According to r2SCAN, Ir on Ta's site in amorphous Ru37Ta37N26 (mean over sites) (remark: not checked against measurements; a learned potential made the glass; only 2 sites gave a value; sites were chosen for an easy hop of the host's atom) has a barrier to jump into a neighbouring Ta vacancy of 0.71 eV.
At the transition-state theory on r2SCAN+rVV10 level, the reaction PhCOOH → C7H5O2* + H* (by O-H scission; PhCOOH = benzoic acid) on bare Ru(0001) (1.01 nm² cell, gas at 10 Pa) (remark: this method missed its lab check on sticking probabilities) shows a log10 of the net rate per site in s⁻¹ at 150 °C, ignoring competing reactions of 4.4, a log10 of the net rate per site in s⁻¹ at 250 °C, ignoring competing reactions of 4.3, a log10 of the net rate per site in s⁻¹ at 350 °C, ignoring competing reactions of 4.3 and a log10 of the net rate per site in s⁻¹ at 450 °C, ignoring competing reactions of 4.2.